Formula, Space group, Method, Remark, net spin moment [μB per atom]
rhombohedral Na₂Ca₂N, R3̄m, r2SCAN+rVV10, -, 0.00
La2TeI2, R-3m, r2SCAN+rVV10, -, 0.00
Mg2CdCl6, C2/m, HSE06+D3, -, 0.00
rhombohedral ScIn(BO₃)₂, R3̄, r2SCAN, -, 0.00
tetragonal Y₂Sn₂O₅S₂, I4/mmm, r2SCAN+rVV10, -, 0.00
BiAl2Sn3P2S12Br, P1, r2SCAN+rVV10, -, 0.00
monoclinic Ca₃WO₆, P2₁/c, HSE06, -, 0.00
tetragonal SmNiB₄, I4/mmm, r2SCAN, 4f moments left out, 0.00
tetragonal InGeTe₂, P4/mmm, PBEsol, -, 0.00
Cd4AsP3, P21, r2SCAN+rVV10, -, 0.00
hexagonal CsAu₃, P6̄2m, rev-vdW-DF2, -, 0.00
rhombohedral LiSc₂InS₄, R3̄m, r2SCAN, -, 0.00